r²SCAN+SOC gives Mg substituting for Ag in tetragonal SrScAg2 in P4/mmm (substituted fraction x = 1/16) (remark: doubtful: it includes the strain energy of another functional's geometry) a ΔE_sub of 0.57 eV. r²SCAN+SOC predicts that the (010) face of monoclinic MoIr5 in C2/m (7.7 Å thin film) (remark: doubtful: it includes the strain energy of another functional's geometry) has a γ_surf of 3.27 J/m2. DFT-HSE06 gives the (001) face of tetragonal Ag3Cu in P4/nmm (15.3 Å thin film) (remark: doubtful: it includes the strain energy of another functional's geometry) a γ_surf of 0.83 J/m2. DFT-PBEsol predicts that tetragonal ordered Mn2FeGe0.5Si0.5 in P-4m2 (remark: doubtful) has a lattice constant a of 3.944 angstrom and a c of 5.590 angstrom. MACE-MPA-0 (machine-learned potential) predicts that Co substituting for Pt in fluorite-type PtSn2 (substituted fraction x = 1/8) has a ΔE_sub of 1.13 eV. DFT-HSE06 gives a neutral Rh monovacancy in rhombohedral Ca2RhPt3 in R-3m (periodic cell with 24 atoms) an electronic DOS in a window of about ±0.4 eV centered on the Fermi energy of 0.439 states/eV per atom. DFT-r2SCAN gives As substituting for Se (next to 2 Cd and 4 Mg) in monoclinic Mg2Cd4S3Se3 in P2/m (substituted fraction x = 1/6) a lattice constant a of 6.701 angstrom, a lattice parameter b of 3.897 angstrom, a c of 9.593 angstrom, a ⟨dNN⟩ (dopant site, 6-fold coordination) of 2.704 angstrom and a volume change per atom of -0.067 %. DFT-HSE06 gives the (001) face of orthorhombic Sc5TiIn6 in Immm (13.3 Å thin film) a workfunction of 3.92 eV.